First-principles data

According to DFT-PBEsol, RbAuICl (Cm) (on the lattice of KAuICl) has a lowest q = 0 optical phonon frequency ν$_{opt}$ (minus sign if imaginary) of 51.79 cm-1, an ε$_∞$ (isotropic average) of 2.752 and an isotropically averaged refractive index n(λ → ∞) of 1.659. According to PET-MAD-S 1.6+D3(BJ) (machine-learned potential), LiNbRhGa (F-43m, No. 216) has a lowest q = 0 optical phonon frequency ν$_{opt}$ (minus sign if imaginary) of 197.6 cm-1, a direction-averaged lattice contribution to the thermal conductivity at 300 K of 17.03 W/m-K and an isotopically pure lattice thermal conductivity κ$_{pure}$ at 300 K, averaged over x, y and z of 17.45 W/m-K. At the DFT-r2SCAN level, ordered Zn$_{0.6}$Hg$_{0.4}$Te (R3m, No. 160) (with the lattice vectors of Cd$_3$Hg$_2$Te$_5$) shows a lowest q = 0 optical phonon frequency ν$_{opt}$ (minus sign if imaginary) of 19.94 cm-1. According to DFT-PBEsol, zirconium monosulfide (ZrS) (I4$_1$md, No. 109) has a lowest q = 0 optical phonon frequency ν$_{opt}$ (minus sign if imaginary) of 165.6 cm-1. According to PET-OMat-S (machine-learned potential), CaPb$_2$Te$_3$ (Immm, No. 71) has a lowest q = 0 optical phonon frequency ν$_{opt}$ (minus sign if imaginary) of 36.41 cm-1, a direction-averaged lattice contribution to the thermal conductivity at 300 K of 1.030 W/m-K and an isotopically pure lattice thermal conductivity κ$_{pure}$ at 300 K, averaged over x, y and z of 1.033 W/m-K. According to PET-MAD-S 1.6 (machine-learned potential), ordered AlSb$_{0.75}$As$_{0.25}$ (R-3m, No. 166) has a lowest q = 0 optical phonon frequency ν$_{opt}$ (minus sign if imaginary) of 53.90 cm-1. According to PET-OMat-S (machine-learned potential), Cr$_5$S$_4$ (I4/m, No. 87) (with the lattice vectors of V$_5$S$_4$) has a lowest q = 0 optical phonon frequency ν$_{opt}$ (minus sign if imaginary) of 127.6 cm-1. At the DFT-r2SCAN level, CuAl2-type Ta$_2$Ni (I4/mcm, No. 140) (under biaxial strain of +1.5% in the (001) plane) shows a lowest q = 0 optical phonon frequency ν$_{opt}$ (minus sign if imaginary) of 74.44 cm-1. At the DFT-PBEsol level, HgP$_2$ (Pna2$_1$, No. 33) (under uniaxial strain of -0.75% in the [001] direction) shows a lowest q = 0 optical phonon frequency ν$_{opt}$ (minus sign if imaginary) of 41.69 cm-1, an ε$_∞$ (isotropic average) of 13.26 and an isotropically averaged refractive index n(λ → ∞) of 3.641. According to r²SCAN+D3(BJ), ordered Hf$_{0.5}$Ti$_{0.5}$S$_{0.25}$Se$_{1.75}$ (P3m1, No. 156) (under biaxial strain of +1% in the (0001) plane) has a lowest q = 0 optical phonon frequency ν$_{opt}$ (minus sign if imaginary) of 16.49 cm-1. At the DFT-HSE06 level, MgZrNi$_2$ (Fm-3m, No. 225) (+0.75% shear, axes [001] and [110]) shows a lowest q = 0 optical phonon frequency ν$_{opt}$ (minus sign if imaginary) of 103.6 cm-1. According to DFT-PBEsol, CuAg2C3N3S3 (Cm) has a lowest q = 0 optical phonon frequency ν$_{opt}$ (minus sign if imaginary) of 39.71 cm-1, an ε$_∞$ (isotropic average) of 4.196 and an isotropically averaged refractive index n(λ → ∞) of 2.048. According to DFT-r2SCAN, CsLaTl$_2$I$_6$ (R3, No. 146) has a lowest q = 0 optical phonon frequency ν$_{opt}$ (minus sign if imaginary) of 20.56 cm-1. According to PET-OMat-S (machine-learned potential), Cd$_3$TeS$_2$ (C2, No. 5) has a lowest q = 0 optical phonon frequency ν$_{opt}$ (minus sign if imaginary) of 12.03 cm-1. According to DFT-PBEsol, potassium fluoroselenite (KSeO$_2$F) (P2$_1$/m, No. 11) has a lowest q = 0 optical phonon frequency ν$_{opt}$ (minus sign if imaginary) of 45.79 cm-1. According to DFT (LDA), TaTi$_2$AlB (P4/mmm, No. 123) has a lowest q = 0 optical phonon frequency ν$_{opt}$ (minus sign if imaginary) of 146.2 cm-1. According to MACE-MPA-0 (machine-learned potential), SrLaRu2Sn2 (P4mm) has a lowest q = 0 optical phonon frequency ν$_{opt}$ (minus sign if imaginary) of 69.20 cm-1. According to HSE06+D3(BJ), ZrSn2S4Se2 (Cm) (-0.75% biaxial strain in the (010) plane) has a lowest q = 0 optical phonon frequency ν$_{opt}$ (minus sign if imaginary) of 41.22 cm-1. According to MACE-MPA-0 (machine-learned potential), ordered Cd$_{0.6}$Mg$_{0.4}$S$_{0.8}$Se$_{0.2}$ (R3m, No. 160) has a lowest q = 0 optical phonon frequency ν$_{opt}$ (minus sign if imaginary) of 25.28 cm-1. According to MACE-MPA-0 (machine-learned potential), AlB2-type vanadium diboride (under uniaxial strain of +3% in the [0001] direction) has a lowest q = 0 optical phonon frequency ν$_{opt}$ (minus sign if imaginary) of 420.8 cm-1. According to DFT-PBEsol, La3Y3InGa2Ge3 (C2) (+1.5% biaxial strain in the (001) plane) has a lowest q = 0 optical phonon frequency ν$_{opt}$ (minus sign if imaginary) of 64.32 cm-1. At the DFT-PBEsol level, half-Heusler ZrRuTe (under uniaxial strain of +2.4% in the [111] direction) shows a lowest q = 0 optical phonon frequency ν$_{opt}$ (minus sign if imaginary) of 176.7 cm-1. According to DFT-PBEsol, Cd$_2$HgZn$_3$Te$_6$ (P3m1, No. 156) has a lowest q = 0 optical phonon frequency ν$_{opt}$ (minus sign if imaginary) of 18.25 cm-1. At the DFT-r2SCAN level, LaGe$_5$ (Immm, No. 71) (under biaxial strain of +1.5% in the (100) plane) shows a lowest q = 0 optical phonon frequency ν$_{opt}$ (minus sign if imaginary) of 71.17 cm-1. According to DFT-PBEsol, BeCd$_3$S$_2$Te$_2$ (R3m, No. 160) has a lowest q = 0 optical phonon frequency ν$_{opt}$ (minus sign if imaginary) of 23.38 cm-1. According to HSE12s, BaMgB2O5 (C2) (under biaxial strain of -0.5% in the (100) plane) has a lowest q = 0 optical phonon frequency ν$_{opt}$ (minus sign if imaginary) of 109.8 cm-1. According to DFT-PBEsol, Lu$_2$In$_2$GaN$_5$ (R-3m, No. 166) has a lowest q = 0 optical phonon frequency ν$_{opt}$ (minus sign if imaginary) of 53.48 cm-1. At the MACE-MPA-0 (machine-learned potential) level, Al$_4$Ge (I4/m, No. 87) shows a lowest q = 0 optical phonon frequency ν$_{opt}$ (minus sign if imaginary) of 116.7 cm-1. According to SOGGA, Cu4Bi (I4/m) has a lowest q = 0 optical phonon frequency ν$_{opt}$ (minus sign if imaginary) of 93.02 cm-1. According to DFT-PBEsol, La$_2$AlGe (Amm2, No. 38) has a lowest q = 0 optical phonon frequency ν$_{opt}$ (minus sign if imaginary) of 87.92 cm-1. At the DFT-r2SCAN level, ordered In$_{0.2}$Ga$_{0.6}$Al$_{0.2}$As (R3m, No. 160) shows a lowest q = 0 optical phonon frequency ν$_{opt}$ (minus sign if imaginary) of 40.63 cm-1, a direction-averaged lattice contribution to the thermal conductivity at 300 K of 20.86 W/m-K, a lattice contribution to the thermal conductivity normal to the c axis at 300 K of 24.80 W/m-K, a lattice thermal conductivity parallel to c (300 K) of 13.00 W/m-K and an isotopically pure lattice thermal conductivity κ$_{pure}$ at 300 K, averaged over x, y and z of 21.13 W/m-K. According to DFT-PBEsol, In$_3$Ga$_3$SbAs$_5$ (Pmm2, No. 25) has a lowest q = 0 optical phonon frequency ν$_{opt}$ (minus sign if imaginary) of 42.22 cm-1.